Computed values

DFT (r2SCAN) gives an O atom (bonded to 1 In, 1 Ga and 2 Zn; 3.72 Å from the defect) at interstitial H (charge -1; as H on metal; nearest metals Ga at 1.6 Å, Ga at 2.6 Å, In at 2.7 Å, Zn at 2.9 Å and Ga at 3.0 Å) in amorphous form of InGaZnO4 (remark: such values missed their lab check; a learned potential made the glass; usually not the lowest form at this charge) a ¹⁷O quadrupolar coupling constant C_Q of 1.32 MHz and an EFG asymmetry parameter η of 0.58.